Simulation summary

Formula, System, Theory, Remark, Result
atomic N on the stepped (211) facet of Rh, "most favorable site, 1.4 N atoms nm⁻²", rev-vdW-DF2, -, smallest of the three nitrogen vibration frequencies in the rigid-lattice approximation 462 1/cm; median of the three nitrogen vibration frequencies in the rigid-lattice approximation 513 1/cm; highest of the three N normal-mode frequencies in a rigid host 515 1/cm
transition state for N diffusion into Al/Ir-terminated IrAl(110), "N overlayer of 5.9 nm⁻² (3/cell), least-bound adatom between its lowest-energy sites at depth ≤ 2.15 Å and at 2.15–4.3 Å, the rest remaining on the surface", rev-vdW-DF2, "the layer reconstructs the surface, and other reconstructions may be lower", "vibrational wavenumber of N in the frozen host (lower of two modes normal to the path) 596 1/cm; frequency ν of the stiffer of the two N vibrations perpendicular to the diffusion path, host held fixed 899 1/cm"